We ran r2SCAN on a nearest-neighbor C_N–Li_Al pair in 2H-aluminum nitride (remark: C_N–Li_Al(+2) has rearranged away from the named sites; C_N–Li_Al can rearrange into a lower defect) and found that its complex binding energy (positive if bound) for C_N^{+1} + Li_Al^{+1} -> (C_N–Li_Al)^{+2} is 3.25 eV.
When a nearest-neighbor Ge_Si–Ge_Si pair in low quartz (silica) is calculated with r2SCAN (remark: Ge_Si–Ge_Si(-2) has rearranged away from the named sites; some electrons of Ge_Si–Ge_Si(-2) may be the host's own; the host may rearrange around Ge_Si–Ge_Si(-2)), the complex binding energy (positive if bound) for Ge_Si^{-1} + Ge_Si^{-1} -> (Ge_Si–Ge_Si)^{-2} is 0.28 eV.